Crystal	Symmetry	Case	Functional	Calculated band gap [eV]
CsHg2GaTe4(001)	I222	18.9 Å slab	HSE06	2.16